Computed values

r²SCAN predicts that Ge incorporated on the Al sublattice in strontium aluminum sulfide SrAl<sub>2</sub>S<sub>4</sub> [Cccm] (1/12 substitution) has an energy of substitution of 3.44 eV.

r²SCAN predicts that Pb incorporated on the Cu sublattice in Cu<sub>3</sub>AsS<sub>4</sub> [P-43m] (1/12 substitution) has an energy of substitution of 1.07 eV.

r²SCAN+rVV10 predicts that Cu incorporated on the Pd sublattice in barium palladium phosphide Ba<sub>4</sub>PdP<sub>2</sub> [I-42d] (1/4 substitution) (remark: doubtful) has an energy of substitution of 1.43 eV.

r²SCAN gives Ta substituting for Hf in HfNiCuIn [P-3m1] (1 in 8) an energy of substitution of 1.13 eV.

BLYP predicts that Nb substituting for Cu in delafossite LaCuO2 [R-3m] (1 in 8) (remark: doubtful: it includes the strain energy of another functional's geometry) has an energy of substitution of 1.38 eV.

r²SCAN predicts that Pd incorporated on the Ni sublattice in CuAl2-type Ta<sub>2</sub>Ni (1/8 substitution) has an energy of substitution of 0.50 eV.

BLYP gives C incorporated on the N sublattice in lanthanum platinum nitride La<sub>2</sub>PtN<sub>2</sub> [I4/mmm] (1/10 substitution) (remark: doubtful: it includes the strain energy of another functional's geometry) an energy of substitution of 2.43 eV.

MACE-MPA-0 (machine-learned potential) gives Ag incorporated on the Pd sublattice in lanthanum palladium phosphide LaPdP [P6<sub>3</sub>/mmc] (1/8 substitution) an energy of substitution of 1.28 eV.